First-principles data

Ca2W2N5 (C2/m), (001) surface, 11.4 Å film
functional: optB88-vdW
density of states within about 0.2 eV of the Fermi energy: 0.275 states/eV per atom

wurtzite GaAs (P6₃mc), point defect Cl_As, sublattice concentration 1/24
functional: OFR2
remark: doubtful: it includes the strain energy of another functional's geometry
substitutional energy: 1.7 eV

double perovskite Ba₂MoNiO₆, point defect Mo_Ni⁰, simulation box of 40 atoms
functional: r2SCAN+rVV10
remark: not the ground state
M_tot per cell: 8 μ_B
highest spin magnetic moment among all atomic sites: 1.704 μ_B

YbCoO3 (Pnma), (100) surface, 10.8 Å film
functional: r2SCAN meta-GGA
remark: 4f levels left out
IP: 5.4 eV

monoclinic Cd3 Cl3 P1 (Pm), point defect N_P, sublattice concentration 1/4
functional: r2SCAN meta-GGA
cell parameter a: 6.848 Å
unit cell dimension b: 4.266 Å
lattice parameter c: 6.916 Å
avg. dopant–NN distance (4 neighbors): 2.139 Å
relative change in mean atomic volume: -5.100 %

(001)-oriented monoclinic Ge1 O2 surface (C2/m), 15.1 Å thick layer
functional: HISS
conduction band minimum below the vacuum level: 4.8 eV

trigonal Nb1 S2 Se2 Sn1 (P3̄m1), point defect Fe_Sn, sublattice concentration 1/4
functional: r2SCAN+rVV10
remark: doubtful: the run may have ended in a false, metastable or unconverged electronic or spin state
avg. dopant–NN distance (6 neighbors): 2.339 Å

rhombohedral O6 Pb2 Sn1 Zr1 (R3)
functional: HSE06 hybrid DFT
V/N: 14 Å³ per atom